Computed values

In3Mo4N8 in Pmma | r2SCAN meta-GGA | net spin moment: 0.0 μB/atom
InGe in P-3m1 | r2SCAN meta-GGA | net spin moment: 0.0 μB/atom
LiAg2VO4 in Cc | r2SCAN meta-GGA | net spin moment: 0.0 μB/atom
Mn5GeO12 in Cmmm | r2SCAN+U | ΔHf: -1.8 eV per atom